RhCl(PF3)2/Rh(211) by RPBE//rev-vdW-DF2 (remark: the same calculation in rev-vdW-DF2 missed its lab check on binding energies; a bond is so stretched that an adsorbate may be little more than its pieces; some starts fell apart, so it may be short-lived) → adsorption Gibbs free energy ΔG_ads(T, p) at T = 200 °C and p = 10 Pa, harmonic approximation -0.84 eV, adsorption Gibbs free energy ΔG_ads(T, p) at T = 300 °C and p = 10 Pa, harmonic approximation -0.57 eV, adsorption Gibbs free energy ΔG_ads(T, p) at T = 400 °C and p = 10 Pa, harmonic approximation -0.29 eV
AlH3(N(CH3)3) adsorbed on Al-terminated θ-CuAl2(001) by r2SCAN+rVV10//rev-vdW-DF2 (remark: the same calculation in rev-vdW-DF2 missed its lab check on binding energies) → adsorption Gibbs free energy ΔG_ads(T, p) at T = 200 °C and p = 10 Pa, harmonic approximation -0.63 eV, adsorption Gibbs free energy ΔG_ads(T, p) at T = 300 °C and p = 10 Pa, harmonic approximation -0.35 eV, adsorption Gibbs free energy ΔG_ads(T, p) at T = 400 °C and p = 10 Pa, harmonic approximation -0.08 eV
HCN surface species on C54-TiSi2(131) with Si and Ti in the outermost layer (axis lengths a < b < c) by optB88-vdW//rev-vdW-DF2 (remark: the same calculation in rev-vdW-DF2 missed its lab check on binding energies; the surface itself rearranges) → adsorption Gibbs free energy ΔG_ads(T, p) at T = 200 °C and p = 10 Pa, harmonic approximation -0.85 eV, adsorption Gibbs free energy ΔG_ads(T, p) at T = 300 °C and p = 10 Pa, harmonic approximation -0.59 eV, adsorption Gibbs free energy ΔG_ads(T, p) at T = 400 °C and p = 10 Pa, harmonic approximation -0.33 eV
HCOOH/Mo(110) by RPBE//rev-vdW-DF2 (remark: the same calculation in rev-vdW-DF2 missed its lab check on binding energies) → adsorption Gibbs free energy ΔG_ads(T, p) at T = 200 °C and p = 10 Pa, harmonic approximation 0.65 eV, adsorption Gibbs free energy ΔG_ads(T, p) at T = 300 °C and p = 10 Pa, harmonic approximation 0.92 eV, adsorption Gibbs free energy ΔG_ads(T, p) at T = 400 °C and p = 10 Pa, harmonic approximation 1.19 eV
Ir(CH2CHCHCH2)Cp adsorbed on Ir(211) by r2SCAN+rVV10//rev-vdW-DF2 (remark: the same calculation in rev-vdW-DF2 missed its lab check on binding energies) → adsorption Gibbs free energy ΔG_ads(T, p) at T = 200 °C and p = 10 Pa, harmonic approximation -3.69 eV, adsorption Gibbs free energy ΔG_ads(T, p) at T = 300 °C and p = 10 Pa, harmonic approximation -3.38 eV, adsorption Gibbs free energy ΔG_ads(T, p) at T = 400 °C and p = 10 Pa, harmonic approximation -3.08 eV
Ru(dmpd)2 adsorbed on Ru(10-11), dmpd: 2,4-dimethylpentadienyl by rev-vdW-DF2 (remark: this method missed its lab check on binding energies) → adsorption Gibbs free energy ΔG_ads(T, p) at T = 200 °C and p = 10 Pa, harmonic approximation -0.05 eV, adsorption Gibbs free energy ΔG_ads(T, p) at T = 300 °C and p = 10 Pa, harmonic approximation 0.23 eV, adsorption Gibbs free energy ΔG_ads(T, p) at T = 400 °C and p = 10 Pa, harmonic approximation 0.50 eV
SiH3OC(CH3)(CHC(CH3)(O)) adsorbed on Sc/Si-terminated ScSi(010) (axes c < a < b) by optB88-vdW//rev-vdW-DF2 (remark: the same calculation in rev-vdW-DF2 missed its lab check on binding energies; the program warned about an electronic state; a lower, chelated state may have been missed) → adsorption Gibbs free energy ΔG_ads(T, p) at T = 200 °C and p = 10 Pa, harmonic approximation -2.13 eV, adsorption Gibbs free energy ΔG_ads(T, p) at T = 300 °C and p = 10 Pa, harmonic approximation -1.81 eV, adsorption Gibbs free energy ΔG_ads(T, p) at T = 400 °C and p = 10 Pa, harmonic approximation -1.48 eV
C2H4 adsorbed on Si-terminated t-MoSi2(112) by rev-vdW-DF2 (remark: this method missed its lab check on binding energies) → adsorption Gibbs free energy ΔG_ads(T, p) at T = 200 °C and p = 10 Pa, harmonic approximation -0.04 eV, adsorption Gibbs free energy ΔG_ads(T, p) at T = 300 °C and p = 10 Pa, harmonic approximation 0.22 eV, adsorption Gibbs free energy ΔG_ads(T, p) at T = 400 °C and p = 10 Pa, harmonic approximation 0.47 eV